{"formula": "(111)-oriented CoSi2 with a bare surface ending in the atomic planes Si, Co, Si", "case": "O atom (bonded to 2 Si of the surface; one of 2 alike) of reacted O2 (split into 2 × O (on Si)), surface concentration Γ = 0.91 nm⁻²", "xc": "r²SCAN+rVV10", "remark": "other products may be lower", "min. O-Si bond length (to surface) [Å]": 1.67, "longest O–Si bond length to the surface [Å]": 1.68, "perpendicular height above the outermost heavy atom of the adsorbate-free substrate [Å]": -0.3}